Simulation summary

At the PBEsol ΔSCF on r²SCAN+rVV10 geometries level, a surface Si atom (bonded to H, Si and Ge, and to O of the adsorbate; level with the adsorbate-free surface's top heavy atom) beside reacted tBuOH (split into C4H9O (on Si) and H (on Ge)) on H:Si0.5Ge0.5(100)-(2×1) with both atoms of every dimer singly H-terminated (surface coverage 0.82 nm⁻²) (remark: one random arrangement of the alloy; other products may be lower) shows a binding energy E_b of the silicon 2p3/2 level with respect to the vacuum level of the surface without adsorbates (calibrated to one measured line) of 104.85 eV and a Si 2p3/2 binding energy shift relative to the substrate peak of 0.77 eV.
At the PBEsol ΔSCF on r²SCAN+rVV10 geometries level, a Si atom (bonded to 2 H and 2 N, and to Si and 2 Ti of the surface) of intact adsorbed SiH2(NHtBu)2 on clean C54-TiSi2(001) (surface coverage 0.64 nm⁻²) (remark: its lab check passed, but had no case like this; the thin slab distorts; the surface is metastable, as it has a lower form; at best metastable, as a reacted form is lower) shows a binding energy of the Si 2p3/2 photoemission line (zero at the Fermi level, calibrated using one measured line) of 101.24 eV and a Si 2p3/2 binding energy shift relative to the substrate peak of 2.08 eV.
At the PBEsol ΔSCF on r²SCAN+rVV10 geometries level, a surface Si atom (bonded to 4 O, and to N of the adsorbate; 1.4 Å below the adsorbate-free surface's top heavy atom) beside intact adsorbed Zr(NMe2)4 on dried a-SiO2 with strained, exposed Si atoms and 1.4 free OH groups per nm² (surface coverage 0.69 nm⁻²) (remark: its lab check passed, but had no case like this; one small patch, and a learned potential made the glass; the surface is metastable, as it has a lower form) shows a binding energy E_b of the silicon 2p3/2 level with respect to the vacuum level of the surface without adsorbates (calibrated to one measured line) of 108.70 eV and a Si 2p3/2 binding energy shift relative to the substrate peak of 0.13 eV.
At the RPBE ΔSCF on r²SCAN+rVV10 geometries level, a Si atom (in H3OSi; bonded to 2 H and O, and to 3 Cu of the surface) of reacted SiH3(OH) (split into H3OSi (on Cu) and H (on Cu)) on bare Cu(111) slab (surface coverage 1.14 nm⁻²) (remark: its lab check passed, but had no case like this; other products may be lower) shows a binding energy of the Si 2p3/2 photoemission line (zero at the Fermi level, calibrated using one measured line) of 100.15 eV.
According to r²SCAN ΔSCF on r²SCAN+rVV10 geometries, a Si atom (in Cl2Si; bonded to 2 Cl, and to 2 O of the surface) of reacted SiCl4 (split into Cl2Si (on O) and 2 × Cl (on Ga)) on bare β-Ga2O3(010) (coverage 0.73 per nm²) (remark: its lab check passed, but had no case like this; the surface is metastable, as it has a lower form; other products may be lower) has a binding energy E_b of the silicon 2p3/2 level with respect to the vacuum level of the surface without adsorbates (calibrated to one measured line) of 108.72 eV.
According to HSE06 ΔSCF on r²SCAN+rVV10 geometries, a surface Si atom (bonded to 3 N, and to C of the adsorbate; 0.2 Å below the adsorbate-free surface's top heavy atom) beside intact adsorbed Ru(EtCp)2 on pristine (0001) facet of β-phase Si3N4 (surface coverage 0.67 nm⁻²) (remark: its lab check passed, but had no case like this; the surface is metastable, as it has a lower form; partly dissociated, with a bond stretched by over 18%) has a binding energy E_b of the silicon 2p3/2 level with respect to the vacuum level of the surface without adsorbates (calibrated to one measured line) of 106.09 eV and a Si 2p3/2 binding energy shift relative to the substrate peak of -0.73 eV.
At the HSE06 ΔSCF on r²SCAN+rVV10 geometries level, a Si atom (in C2H7Si; bonded to H and 2 C, and to N of the surface) of reacted SiHMe3 (split into C2H7Si (on N) and CH3 (on Ga)) on bare GaN(10-10) (coverage 1.01 per nm²) (remark: its lab check passed, but had no case like this; other products may be lower) shows a binding energy E_b of the silicon 2p3/2 level with respect to the vacuum level of the surface without adsorbates (calibrated to one measured line) of 106.10 eV.
According to r²SCAN ΔSCF on r²SCAN+rVV10 geometries, a surface Si atom (bonded to O and 2 Si, and to Br of the adsorbate; 1.5 Å below the adsorbate-free surface's top heavy atom) beside reacted Br2 (split into 2 × Br (on Si)) on Si(100)-(2×1) slab with one OH at the same end of every dimer in a row and one H at the opposite end (surface coverage 0.85 nm⁻²) (remark: its lab check passed, but had no case like this; the surface is metastable, as it has a lower form; other products may be lower) has a binding energy E_b of the silicon 2p3/2 level with respect to the vacuum level of the surface without adsorbates (calibrated to one measured line) of 105.31 eV, a Si 2p3/2 binding energy shift relative to the substrate peak of 1.74 eV, an initial-state term of ΔE_B(Si 2p3/2) relative to the substrate line of 1.17 eV and a Si 2p3/2 final-state shift vs. the substrate line of 0.57 eV.
According to HSE06 ΔSCF on r²SCAN+rVV10 geometries, a Si atom (in ClH2Si; bonded to 2 H and Cl, and to O of the surface) of the adsorbed product of the step O-H* + SiH2Cl2 → O-SiH2Cl* + HCl on Ge(100)-(2×1), with one OH and one H on each dimer, and every OH on the same side of the row (coverage 0.78 per nm²) (remark: its lab check passed, but had no case like this; the product may have lower forms) has a binding energy E_b of the silicon 2p3/2 level with respect to the vacuum level of the surface without adsorbates (calibrated to one measured line) of 106.72 eV.